Calculated properties

[r2SCAN molecular dynamics] (111) surface of copper, initially bare, with 6.1 nitrogen atoms added per square nanometer, recoil ejection of N from the surface, kick along the outward normal to the N atom, which has 4 N-Cu bonds to the surface and lies 0.16 Å below the highest atom, 0.66 nm² cell at 0 K, one trajectory after a recoil of 6.124 eV: m(N) within the atomic spheres at t = 86.74 fs = 1.89 Bohr magnetons, m(N) within the atomic spheres at t = 109.2 fs = 1.92 Bohr magnetons